{"formula": "Lu3Co2Zn", "sg": "P4/mmm", "xc": "HISS", "density of states within about 0.2 eV of the Fermi energy [states/eV per atom]": 0.494, "spin polarisation near the Fermi level [%]": 11.62, "maximum local spin moment [μ_B]": 1.642}
{"formula": "AuCaAs", "sg": "P-6m2, No. 187", "case": "+2.4% uniaxial strain along [1-100]", "xc": "MS-PBEl", "density of states within about 0.2 eV of the Fermi energy [states/eV per atom]": 0.252, "avg. Fermi velocity vF [10⁵ m/s]": 4.607, "strain energy per atom [meV per atom]": 3.831, "uniaxial stress σ (positive in tension) [GPa]": 2.146}
{"formula": "CuZn7", "sg": "Fmmm, No. 69", "xc": "r2SCAN+rVV10", "density of states within about 0.2 eV of the Fermi energy [states/eV per atom]": 0.279}
{"formula": "TaHf2VSi4", "sg": "Pmmm, No. 47", "case": "at 12 GPa", "xc": "r2SCAN", "density of states within about 0.2 eV of the Fermi energy [states/eV per atom]": 0.415}
{"formula": "In2Pd4Zr3", "sg": "P-3m1, No. 164", "case": "at 6 GPa", "xc": "MS1", "density of states within about 0.2 eV of the Fermi energy [states/eV per atom]": 0.497}
{"formula": "WVTa4", "sg": "C2/m, No. 12", "case": "+1.5% shear strain between [010] and [001]", "xc": "PBEsol", "density of states within about 0.2 eV of the Fermi energy [states/eV per atom]": 1.209, "strain energy per atom [meV per atom]": 0.700, "shear stress τ [GPa]": 0.912}
{"formula": "Cu4Au3Si", "sg": "P4/mmm, No. 123", "xc": "PBEsol", "density of states within about 0.2 eV of the Fermi energy [states/eV per atom]": 0.299}
{"formula": "CoSc2Mg2", "sg": "I4/mmm, No. 139", "xc": "BEEF-vdW", "density of states within about 0.2 eV of the Fermi energy [states/eV per atom]": 0.537, "spin polarisation near the Fermi level [%]": 5.37, "maximum local spin moment [μ_B]": 0.867, "MCA energy (positive for easy-axis anisotropy) [meV per atom]": 0.002, "MCA energy density (+ easy axis, − easy plane) [MJ/m³]": 0.013, "orbital magnetic moment of the most magnetic element [μ_B]": 0.043}